Crystal, Method, Result
H|Si4|CH3 at −2.5% strain with 22×10¹² electrons per cm², "VASP (PBE, rigid bands)", Stark shift ΔE_g -45 meV; gate bias (V_G) 2.73 V; capacitive equivalent thickness 1.74 nm
H|Ge1Si1|H at −1% strain with 12.5×10¹² electrons per cm², "VASP (PBE, rigid bands)", Stark shift ΔE_g 64 meV; capacitive equivalent thickness 1.66 nm
H|Si4|CN at −1% strain with 15×10¹² electrons per cm², "Quantum ESPRESSO (PBE, charged gate)", Stark shift ΔE_g -47 meV
CN|Si1Ge1|H at +1% strain with 6×10¹² electrons per cm², "VASP (PBE, rigid bands)", Stark shift ΔE_g -27 meV; gate bias (V_G) -2.49 V; capacitive equivalent thickness 2.00 nm
F/Si2Ge1/H at a hole density of 2×10¹³ cm⁻², "Our DFT code (LDA, charged gate)", Stark shift ΔE_g -66 meV